Simulation summary

Task: estimate the ωB97X-D3(BJ) result for the gas-phase complex formed between InF3 and CH3CH(CH3)OH before protolysis releases HF and leaves In(CH3CH(CH3)O)F2 (multiplicity: singlet).
Answer: r_In–F (bond cleaved in the reaction) 1.95 angstrom, MBO of the In–F bond that breaks in the reaction 0.82, r_H–O (bond cleaved in the reaction) 0.97 angstrom, MBO of the H–O bond that breaks in the reaction 0.94, In-O bond distance (bond that forms during the reaction) 2.20 angstrom and Mayer bond order of the In–O bond formed in the reaction 0.35